DFT results

delafossite AgInO2, Ta_Ag center, site fraction 1/7 by DD-r²SCANH (remark: doubtful: differences from other cells or methods may come from unequal k-meshes, smearings or other settings) → largest atomic spin magnetic moment 0.747 μB
Ca4Co4SiGeN2 (space group C2/m) by MACE-MPA-0 (machine-learned potential) → VRH shear modulus G 31.84 GPa, polycrystalline Young's modulus (Hill) 83.39 GPa, frequency of the highest optical mode at Γ in the computed cell 709.6 cm⁻¹, ΔH_mix relative to Ca2Co2GeN (Immm) and Ca2Co2SiN (Immm) -2.463 meV atom⁻¹, ν_H 0.310, isotropic aggregate V_P 5.126 km/s
YTi2Co3(110) surface (space group P4/mmm), film 10.5 angstroms in thickness by optB86b-vdW → workfunction 3.76 eV
Sc3In3Al2N8 (space group P3m1), Zn_Al center (site 2 of 2), site fraction 1/4 by HLE16 → net μ_spin per cell 1.001 μB, largest atomic spin magnetic moment 0.258 μB
La3Au2As4, thin (010)-oriented layer, about 8 Å thick, orientation given in the ordered crystal's axes, with phosphorus in place of the outermost arsenic by DFT-r2SCAN → workfunction 3.78 eV
HfFe5 (space group F-43m), Sc_Hf center, site fraction 1/4 by DFT-PBEsol → lattice parameter a 6.693 Å, mean distance between the dopant and its 16 nearest neighbours 2.804 Å, per-atom volume change ΔV/V_0 -0.087 %
ScSbSe3 (space group R3m), freestanding sheet, 1 layer thick by r²SCAN+D3(BJ) → ⟨d_NN⟩ 2.721 Å, thickness t measured between outermost atomic centres 6.535 Å, lattice parameter a 3.944 Å
Zr2N2O (space group I4/mmm), Zr_i⁰ center, supercell size: 25 atoms by DFT-PBEsol (remark: doubtful: the moment doesn't fit the electron count, so bands are partly filled on this k-mesh) → net μ_spin per cell 1.375 μB, largest atomic spin magnetic moment 0.351 μB